monoclinic ZnPd2Si (space group P2_1) | RPBE | energy of hydrogen adsorption with the revised Perdew–Burke–Ernzerhof (RPBE) functional 0.00 eV | CO adsorption energy using the revised PBE functional of Hammer, Hansen and Nørskov -0.78 eV | RPBE adsorption energy difference ΔE_H − ΔE_CO 0.78 eV
Ge-I, substitutional P dopant | the study of a defect (r2SCAN, against HSE06's band edges) | formation energy of the defect with the Fermi level at mid-gap, under growth conditions that favour it 0.58 eV
Ba2BiO2(AsO4) (space group Cmc21), (221) surface | DFT-r2SCAN | surface energy γ 0.53 J/m²
cubic NiI2O6 (space group Pa-3) | r2SCAN+U | magnetic moment per atom 0.00 Bohr magnetons per atom
SrI2 (space group P42/mnm) | DFT-r2SCAN | self-trapping energy for holes 0.38 eV | depth of the in-gap state of the self-trapped hole 1.78 eV
Ni3SbAs (space group P-6m2) | DFT-r2SCAN | mass density 8.73 g/cm^3 | E_compound − E_competing phases 79 meV atom⁻¹ | cohesive energy (E_coh) 4.05 eV atom⁻¹ | D(E_F) 0.54 per eV per atom
β′-MoO3, (001) surface | the study of adsorption in HSE06+D4 (starting from r2SCAN's structures) | H* adsorption energy ΔE_ads (hybrid DFT, HSE06+D4) -0.79 eV
orthorhombic Ti5N6 (space group Cmmm) | DFT-r2SCAN | E_f -1.67 eV atom⁻¹
monoclinic FeTaSb7B7F64 (space group Pm), (001) surface | r2SCAN+rVV10 | surface energy γ 0.17 J/m²
tetragonal Al2NbTi (space group I4/mmm) | DFT-r2SCAN | E_f -0.44 eV atom⁻¹
Ge2SiO6 (space group P42/mnm) | DFT-HSE06 | calculated E_g 4.73 eV
monoclinic GeSi2O6 (space group C2/c), (11-1) surface, against: GaAs | band alignment (HSE06, as a correction to r2SCAN+rVV10) | E_CBM − E_CBM(GaAs) for the most stable facet in HSE06 0.89 eV | VBO for holes coming from GaAs (HSE06, most stable face) 4.22 eV | lower of the HSE06 electron and hole injection barriers from GaAs 0.89 eV
orthorhombic VGaO4 (space group C222_1) | DFT-r2SCAN | mass density 2.80 g/cm^3 | E_compound − E_competing phases 36 meV atom⁻¹ | cohesive energy (E_coh) 5.44 eV atom⁻¹
triclinic Ta2VO15As3 (space group P-1), (001) surface | HSE06, with the vacuum from r2SCAN+rVV10 | EA (HSE06, most stable surface) 7.01 eV
Hf2Co3Ga (space group P63/mmc) | DFT-r2SCAN | largest atomic magnetic moment 1.43 μ_B | magnetisation μ_0M 0.00 T | magnitude of the spin polarisation of the Fermi-level density of states 0.00 % | energy of the lowest non-ferromagnetic order relative to the ferromagnetic state -27 meV per magnetic atom
Ba8Ga3 (space group P-1) | RPBE (remark: relaxed again into space group C2/m, with a volume 19% larger than its try's) | energy of nitrogen adsorption with the revised Perdew–Burke–Ernzerhof (RPBE) functional -0.86 eV